Calculated properties

Q: What does LAK on r2SCAN geometries give for an O atom (neighbours Ga at 1.81 Å (which has 4 O), Ga at 1.86 Å (4 O), In at 2.23 Å (6 O); 2.62 Å from the defect) at an O vacancy (charge +2; the missing O was bonded to 1 In, 1 Ga and 2 Zn; nearest metals Zn at 1.9 Å, Ga at 2.1 Å, Zn at 2.5 Å, In at 3.0 Å and Ga at 3.1 Å) in InGaZnO4 in the amorphous state (remark: such values missed their lab check; a learned potential made the glass)?
A: The oxygen-17 quadrupolar coupling C_Q is 4.85 MHz and the η (EFG) is 0.58.

Q: What does LAK on r2SCAN geometries give for an O atom (neighbours Zn at 2.02 Å (which has 4 O), Zn at 2.04 Å (4 O), Zn at 2.05 Å (4 O), In at 2.20 Å (5 O); 2.07 Å from the defect) at an O vacancy (charge +2; the missing O was bonded to 1 In and 3 Zn; nearest metals Zn at 1.9 Å, In at 2.6 Å, Zn at 2.7 Å, Zn at 2.7 Å and Zn at 3.1 Å) in amorphous oxide of In and Zn in the atomic ratio 1:3 (remark: such values missed their lab check; a learned potential made the glass)?
A: The oxygen-17 quadrupolar coupling C_Q is -2.90 MHz and the η (EFG) is 0.41.

Task: estimate the r²SCAN result for an O atom (bonded to 4 In; 3.02 Å from the defect) at interstitial H (charge +1; as a hydroxyl; nearest metals In at 2.6 Å, Ga at 2.6 Å, In at 2.6 Å, Ga at 2.6 Å and In at 2.9 Å) in amorphous phase of In-Ga-Zn-O with 2:1:1 cation stoichiometry (remark: such values missed their lab check; a learned potential made the glass; includes a lasting rearrangement of the glass).
Answer: oxygen-17 quadrupolar coupling C_Q -2.66 MHz and η (EFG) 0.24

Q: What does LAK on r2SCAN geometries give for an O atom (bonded to 3 Ga at 1.84 to 1.89 Å) in amorphous In-Ga-Zn oxide (In:Ga:Zn = 2:2:1) (defect-free, quenched sample 6) (remark: such values missed their lab check; a learned potential made the glass)?
A: The oxygen-17 quadrupolar coupling C_Q is 4.39 MHz.

Q: What does LAK on r2SCAN geometries give for an O atom (bonded to 1 In, 1 Ga and 1 Zn; 3.55 Å from the defect) at an O vacancy holding one H (charge -1; as H on metal; the missing O was bonded to 1 In, 2 Ga and 1 Zn; nearest metals Ga at 1.6 Å, In at 1.8 Å, Ga at 2.1 Å, Zn at 2.6 Å and Zn at 3.6 Å) in amorphous phase of In-Ga-Zn-O with 1:2:1 cation stoichiometry (remark: such values missed their lab check; a learned potential made the glass; metals trap two of the electrons, and in HSE06 such forms are almost never as stable as charge +1; the sign means little, as η is near 1)?
A: The oxygen-17 quadrupolar coupling C_Q is -3.97 MHz.

Task: estimate the LAK on r2SCAN geometries result for an O atom (bonded to 4 Zn; 3.02 Å from the defect) at an O vacancy (charge 0; the missing O was bonded to 1 In and 4 Zn; nearest metals Zn at 1.7 Å, Zn at 1.7 Å, In at 2.3 Å, Zn at 2.3 Å and Zn at 2.4 Å) in amorphous In-Zn oxide (In:Zn = 1:5) (remark: such values missed their lab check; a learned potential made the glass; it may ionize in a larger cell).
Answer: oxygen-17 quadrupolar coupling C_Q 2.97 MHz

Task: estimate the LAK on r2SCAN geometries result for an O atom (bonded to 3 In and 1 Zn; 3.81 Å from the defect) at interstitial H (charge +1; as a hydroxyl; nearest metals In at 2.4 Å, In at 2.5 Å, In at 2.6 Å, In at 2.8 Å and In at 3.3 Å) in amorphous oxide of In and Zn in the atomic ratio 5:1 (remark: such values missed their lab check; a learned potential made the glass).
Answer: oxygen-17 quadrupolar coupling C_Q -1.17 MHz

Task: estimate the HSE06 on r2SCAN geometries result for an O atom (bonded to 3 In; to 4 In without the defect; 3.02 Å from the defect) at an O vacancy holding one H (charge -1; as H on metal; the missing O was bonded to 2 In and 2 Zn; nearest metals Zn at 1.9 Å, In at 1.9 Å, Zn at 2.3 Å, In at 2.6 Å and Zn at 3.7 Å) in amorphous In-Ga-Zn oxide (In:Ga:Zn = 2:1:3) (remark: such values missed their lab check; a learned potential made the glass; it may ionize in a larger cell; metals trap two of the electrons, and in HSE06 such forms are almost never as stable as charge +1).
Answer: oxygen-17 quadrupolar coupling C_Q 3.66 MHz

Q: What does LAK on r2SCAN geometries give for an O atom (bonded to 4 Zn; 3.00 Å from the defect) at an O vacancy holding one H (charge -1; as H on metal; the missing O was bonded to 1 Ga and 2 Zn; nearest metals Zn at 1.6 Å, Zn at 1.7 Å, Zn at 2.1 Å, Zn at 2.2 Å and Zn at 3.3 Å) in amorphous phase of In-Ga-Zn-O with 1:1:4 cation stoichiometry (remark: such values missed their lab check; a learned potential made the glass; it may ionize in a larger cell; metals trap two of the electrons, and in HSE06 such forms are almost never as stable as charge +1; includes a lasting rearrangement of the glass)?
A: The oxygen-17 quadrupolar coupling C_Q is -1.73 MHz.

Q: What does r²SCAN give for an O atom (bonded to 2 In and 1 Ga; 3.83 Å from the defect) at interstitial H (charge -1; as H on metal; nearest metals In at 1.9 Å, In at 2.3 Å, In at 2.9 Å, Ga at 3.1 Å and Ga at 3.4 Å) in amorphous In-Ga-Zn oxide (In:Ga:Zn = 10:1:1) (remark: such values missed their lab check; a learned potential made the glass; usually not the lowest form at this charge)?
A: The oxygen-17 quadrupolar coupling C_Q is 5.92 MHz and the η (EFG) is 0.20.

Task: estimate the r²SCAN result for an O atom (bonded to 4 Zn; 3.78 Å from the defect) at interstitial H (charge +1; as a hydroxyl; nearest metals Zn at 2.4 Å, Zn at 2.5 Å, Zn at 2.7 Å, Ga at 2.9 Å and In at 2.9 Å) in amorphous phase of In-Ga-Zn-O with 1:3:6 cation stoichiometry (remark: such values missed their lab check; a learned potential made the glass).
Answer: oxygen-17 quadrupolar coupling C_Q 1.61 MHz and η (EFG) 0.28

Q: What does LAK on r2SCAN geometries give for an O atom (bonded to 2 In and 1 Ga; 1.67 Å from the defect) at an O vacancy holding two H (charge +2; as one H on metal and a hydroxyl; the missing O was bonded to 1 In and 3 Ga; nearest metals Ga at 1.9 Å, Ga at 2.2 Å, Ga at 2.3 Å, In at 2.5 Å and Ga at 3.6 Å) in amorphous oxide of In and Ga in the atomic ratio 1:5 (remark: such values missed their lab check; a learned potential made the glass)?
A: The oxygen-17 quadrupolar coupling C_Q is 3.78 MHz.